{"compound": "La2AgCuSb4", "space_group": "P-4m2", "system": "neutral Cu vacancy, 32-atom cell, from the pure elements", "method": "PBE+D3", "remark": "doubtful: it includes the strain energy of another functional's geometry", "formation energy [eV]": 0.76}
{"compound": "ordered Zr0.25Ti0.75Si2", "space_group": "Cm", "system": "neutral Si antisite on the Ti site (site 1 of 2), 24-atom supercell, referenced to the pure elements", "method": "revPBE", "remark": "doubtful: it includes the strain energy of another functional's geometry", "formation energy [eV]": 4.44}
{"compound": "ordered W0.25Mo0.75N", "space_group": "P-6m2", "system": "neutral Mo monovacancy (site 1 of 2), 32-atom supercell, referenced to the pure elements", "method": "LAK", "remark": "doubtful: it includes the strain energy of another functional's geometry", "formation energy [eV]": 0.13}
{"compound": "Zr3Ti2Si3", "space_group": "P63/mcm", "system": "neutral B interstitial, 32-atom cell, from the pure elements", "method": "DFT (PBEsol)", "formation energy [eV]": -0.70}
{"compound": "Ge3Si2C", "space_group": "Cm", "system": "neutral Si vacancy (next to 2 C), 36-atom cell, from the pure elements", "method": "MS2", "remark": "doubtful: it includes the strain energy of another functional's geometry", "formation energy [eV]": 2.05}
{"compound": "LuCu5", "space_group": "F-43m", "system": "neutral Cu monovacancy (6-fold site), 24-atom supercell, Cu-rich conditions", "method": "DFT (PBE)", "formation energy [eV]": 1.00}
{"compound": "SrSi2", "space_group": "P4132", "system": "neutral Si vacancy, 24-atom cell, Sr-rich", "method": "DFT (LDA)", "remark": "doubtful: it includes the strain energy of another functional's geometry", "formation energy [eV]": 0.66}
{"compound": "Hf2Ta3C5", "space_group": "Immm", "system": "neutral Hf monovacancy, 30-atom supercell, referenced to the pure elements", "method": "DFT (PBE)", "remark": "doubtful: it includes the strain energy of another functional's geometry", "formation energy [eV]": 6.41}
{"compound": "ordered In0.5Ga0.5S0.5Se0.5", "space_group": "P3m1", "system": "neutral Ga monovacancy (next to 1 Ga and 3 S), 32-atom supercell, referenced to the pure elements", "method": "PET-OMat-S+D3(BJ) (machine-learned potential)", "formation energy [eV]": 2.76}
{"compound": "Al7Te10", "space_group": "R32", "system": "neutral Te vacancy (site 1 of 5), 34-atom cell, Te-rich", "method": "PET-MAD-S 1.6 (machine-learned potential)", "formation energy [eV]": 2.89}
{"compound": "Pt (platinum)", "system": "neutral H in an interstitial position, 27-atom supercell, referenced to the pure elements", "method": "SCAN", "remark": "doubtful: it includes the strain energy of another functional's geometry", "formation energy [eV]": 0.66}
{"compound": "Y2Sc3AlN6", "space_group": "P3m1", "system": "neutral Y-on-Sc antisite (site 3 of 3), 36-atom cell, from the pure elements", "method": "DFT (LDA)", "formation energy [eV]": 0.66}
{"compound": "GeSi3O8", "space_group": "C2", "system": "neutral Si vacancy (site 2 of 2), 24-atom cell, from the pure elements", "method": "DFT (PBEsol)", "formation energy [eV]": 15.40}
{"compound": "gray selenium (Se)", "system": "neutral Se self-interstitial, 27-atom supercell, referenced to the pure elements", "method": "PBE+rVV10L", "remark": "doubtful: it includes the strain energy of another functional's geometry", "formation energy [eV]": 2.42}
{"compound": "SnSiO4", "space_group": "Cmmm", "system": "neutral Sn-on-Si antisite, under +1% of biaxial strain in the (001) plane ({001} on the underlying tetragonal axes), 24-atom cell, from the pure elements", "method": "DFT (PBE)", "remark": "doubtful: it includes the strain energy of another functional's geometry", "formation energy [eV]": 3.38}
{"compound": "γ-tritin tetranitride", "system": "neutral Sn monovacancy (6-fold site), 28-atom supercell, Sn-rich conditions", "method": "PET-OMat-S (machine-learned potential)", "formation energy [eV]": 7.22}
{"compound": "ordered BeIr2Ga0.5Al0.5", "space_group": "R-3m", "system": "neutral Be antisite on the Ga site, 32-atom supercell, referenced to the pure elements", "method": "DFT (PBEsol)", "formation energy [eV]": 0.10}
{"compound": "ordered Al0.5Ga0.5N", "space_group": "P-4m2", "system": "neutral N monovacancy (next to 2 Al and 2 Ga), 32-atom supercell, referenced to the pure elements", "method": "MACE-MPA-0 (machine-learned potential)", "formation energy [eV]": 4.22}
{"compound": "Ti3W3Sb2", "space_group": "R32", "system": "neutral Sb monovacancy, 32-atom supercell, referenced to the pure elements", "method": "PET-MAD-S 1.6 (machine-learned potential)", "formation energy [eV]": 4.05}
{"compound": "ordered Zr0.5Ti0.5SnS4", "space_group": "C2/m", "system": "neutral Sn self-interstitial, 24-atom supercell, referenced to the pure elements", "method": "DFT (r2SCAN)", "formation energy [eV]": -0.26}
{"compound": "SnGeO2", "space_group": "P4/nmm", "system": "neutral O vacancy (next to 4 Sn), 32-atom cell, from the pure elements", "method": "rev-vdW-DF2", "formation energy [eV]": 4.11}
{"compound": "ordered Ge0.5Si0.5C", "space_group": "P-4m2", "system": "neutral C monovacancy, 32-atom supercell, referenced to the pure elements", "method": "DFT (PBE)", "formation energy [eV]": 3.70}
{"compound": "ordered Ge0.75Si0.25O2", "space_group": "C2", "system": "neutral O self-interstitial, 24-atom supercell, referenced to the pure elements", "method": "PBE+D3(BJ)", "remark": "doubtful: it includes the strain energy of another functional's geometry", "formation energy [eV]": 1.80}
{"compound": "Ba3HfTi2O9", "space_group": "Cmm2", "system": "neutral Cu in an interstitial position, 30-atom supercell, referenced to the pure elements", "method": "DFT (PBEsol)", "formation energy [eV]": 4.90}